DFT results

crystal & space group & system & method & remark & result \\
\hline
O5 Ti1 W1 & Pmn2₁, #31 & - & DFT (PBE) & - & hole mass (harmonic mean over directions) 2.325 m_e \\
GeSiO4 & Cmmm & - & r2SCAN meta-GGA & - & hole mass (harmonic mean over directions) 1.296 m_e \\
Ba1 O6 Pb1 Zr2 & Pmm2, #25 & +1.6% uniaxial deformation along [001], cell otherwise fixed & DFT (PBEsol) & doubtful & hole mass (harmonic mean over directions) 1.778 m_e \\
Li1 O6 Pb2 Re1 & Fm-3m, #225 & - & DFT (PBEsol) & - & hole mass (harmonic mean over directions) 0.446 m_e; shear modulus (Hill average) 42.19 GPa; Young's modulus (Hill average) 112.0 GPa; elastic constant C11 145.1 GPa; elastic constant C12 89.72 GPa \\
In1 Sc1 Se2 Te1 & R3m, #160 & - & PBE+D3(BJ) & doubtful: the gap is so narrow that the bands may be inverted & hole mass (harmonic mean over directions) 0.352 m_e \\
Hf2 O10 Zr3 & R-3m, #166 & - & RPBE & - & hole mass (harmonic mean over directions) 0.714 m_e \\
LaCuS2 & P21/c & -2% uniaxial strain along [010] & DFT (PBEsol) & - & hole mass (harmonic mean over directions) 0.458 m_e; energy relative to the unstrained cell 2.952 meV/atom; uniaxial stress, positive in tension -2.319 GPa \\
Au1 I4 Na3 & R-3m, #166 & - & r2SCAN+D3(BJ)-ATM & - & hole mass (harmonic mean over directions) 0.970 m_e \\
Cd8 S3 Se5 & C2/m, #12 & - & mBJ & doubtful & hole mass (harmonic mean over directions) 0.436 m_e \\
sinoite (Si₂N₂O) & - & - & DFT (PBE) & - & hole mass (harmonic mean over directions) 2.375 m_e \\
Ge4 Pb1 S1 Te4 & R3m, #160 & - & DFT (PBE) & - & hole mass (harmonic mean over directions) 0.260 m_e \\
Br1 Cs1 & Fm-3m, #225 & cell parameters taken from CsCl & DFT-LDA & - & hole mass (harmonic mean over directions) 1.065 m_e \\
O2 Sn1 Zn1 & P2₁/m, #11 & - & DFT-LDA & - & hole mass (harmonic mean over directions) 1.299 m_e \\
As5 Ga6 P1 & P3m1, #156 & +2.4% (10-10) biaxial strain, out-of-plane dimension fixed & r2SCAN meta-GGA & - & hole mass (harmonic mean over directions) 0.117 m_e; energy relative to the unstrained cell 13.70 meV/atom; mean in-plane stress, positive in tension 4.014 GPa \\
Al2 As1 Ga2 P3 & Pm, #6 & 1.5 GPa & GLLB-SC & - & hole mass (harmonic mean over directions) 0.355 m_e \\
Mg4 O8 Si1 Sn1 & F-43m, #216 & - & SCAN & doubtful & hole mass (harmonic mean over directions) 3.425 m_e \\